{"compound": "orthorhombic gold(III) oxide", "space_group": "Fdd2, No. 43", "system": "neutral V_O center (2-fold site), 30-atom cell, Au-rich growth conditions", "method": "r²SCAN", "formation energy [eV]": 0.65}
{"compound": "orthorhombic Hf1 O8 Si1 Zr2", "space_group": "Cmm2, No. 35", "system": "neutral V_O center (site 2 of 4), 24-atom cell, μi = μi(pure element)", "method": "MACE-MPA-0 (machine-learned potential)", "formation energy [eV]": 6.03}
{"compound": "monoclinic ordered ZrSSe0.5Te0.5", "space_group": "Pm, No. 6", "system": "nanosheet, N = 2 layers", "method": "PBE+D3(BJ)", "average nearest-neighbor distance [Å]": 2.629, "height difference Δz between the highest and lowest atoms [Å]": 9.471, "mean interlayer distance [Å]": 6.139}
{"compound": "Sc2O3", "space_group": "R-3c", "system": "Pb substituting for Sc, 25% Pb", "method": "DFT-LDA", "total magnetic moment per cell [Bohr magnetons]": 0.989, "max. atomic spin moment ms [Bohr magnetons]": 0.295}
{"compound": "orthorhombic ordered Si0.5Ge0.5", "space_group": "Pmna, No. 53", "system": "neutral Ge_i center, (001)-oriented, in-plane biaxial strain of -3%, supercell size 32 atoms", "method": "PBE0", "calculated largest energy gap near the Fermi level [eV]": 1.019, "calculated electronic gap between occupied and empty levels [eV]": 1.019, "lab value": "Si0.5Ge0.5 (alloy, amorphous): optical gap = 1.43 eV (film, hydrogenated a-Si,Ge:H, about 50 at.% Ge, magnetron sputtered, Tauc plot)"}
{"compound": "(100)-oriented tetragonal Al2 Ga1 P3 surface", "space_group": "I-4m2, No. 119", "system": "t_film = 3.9 Å", "method": "GGA-PBEsol", "average nearest-neighbor distance [Å]": 2.289, "slab thickness between the outermost nuclei [Å]": 3.575, "shortest interatomic contact [Å]": 2.283}
{"compound": "monoclinic As3 B12 Bi1 P6 Sb2", "space_group": "Pm, No. 6", "system": "neutral V_B center (site 7 of 9), 24-atom cell, μi = μi(pure element)", "method": "GGA-PBEsol", "formation energy [eV]": 0.68}
{"compound": "tetragonal Ca1 Ga1 N1", "space_group": "P4/nmm, No. 129", "system": "O_N center, 1 out of 8", "method": "GGA-PBE", "remark": "doubtful: the k-mesh, or the interpolation on it, may be too coarse", "density of states within about 0.4 eV of the Fermi energy [states/eV per atom]": 0.132}
{"compound": "rhombohedral Pd1 Pt1 Te2", "space_group": "R3m, No. 160", "method": "GGA-PBEsol", "lattice parameter a [Å]": 3.989, "c [Å]": 19.45, "crystal density [g cm⁻³]": 10.35, "average nearest-neighbor distance [Å]": 2.615, "shortest interatomic contact [Å]": 2.614}
{"compound": "(010)-oriented monoclinic ordered NbAs0.5P0.5 surface", "space_group": "Pc, No. 7", "system": "t_film = 14.3 Å", "method": "r²SCAN", "remark": "doubtful: it includes the strain energy of another functional's geometry", "γ_surf [J/m2]": 1.97}
{"compound": "Au3Cu3In2Sn", "space_group": "P3m1", "method": "PET-OMAD-S (machine-learned potential)", "average volume per atom [Å3/atom]": 18.2}
{"compound": "tetragonal Ca1 Cu2 Se4 Sn1", "space_group": "I-4, No. 82", "system": "Zn_Cu center (site 1 of 2), 1 out of 8", "method": "GGA-PBEsol", "lattice parameter a [Å]": 5.863, "c [Å]": 11.98, "⟨d⟩ from the doped site to its 4 NNs [Å]": 2.473, "relative change in volume per atom [%]": 1.423}